| Crystal | Space group | System | Theory | Remark | Result |
|---|---|---|---|---|---|
| Y4SiSbTe2 | P2/m | neutral Te-site vacancy (site 1 of 2), supercell size: 32 atoms | DFT-PBEsol | - | N(E) within ~0.4 eV of EF 0.334 states/eV per atom |
| TiMoSe4 (titanium molybdenum selenide) | C2/m | - | r²SCAN+rVV10 | - | cell volume per atom 21.3 Å3/atom |
| Sr2Ca2Bi2S (strontium calcium bismuth sulfide) | I4/mmm | (100) face, 10.3-Å-thick slab | WC | doubtful: it includes the strain energy of another functional's geometry | surface energy γ 0.61 J/m2 |
| Rb2TiCl4Br2 | I4/mmm | - | DFT-PBEsol | doubtful | electron effective mass m* 1.98 m₀ |
| Mg-Zn-Al compound MgZnAl | P31m | neutral Zn-site vacancy (next to 6 Al and 3 Mg), supercell size: 27 atoms | DFT-HSE06 | - | N(E) within ~0.4 eV of EF 0.291 states/eV per atom |
| La8Ge5Sb | I-4 | - | MS2 | - | N(E) within ~0.4 eV of EF 0.627 states/eV per atom |
| (010) RbAu2PSe4 surface | I222 | 4.0-Å-thick slab | DFT-HSE06 | - | surface energy γ 0.07 J/m2 |
| Y4Co4InGa | C2 | - | MACE-MPA-0 (machine-learned potential) | - | B0 80 GPa |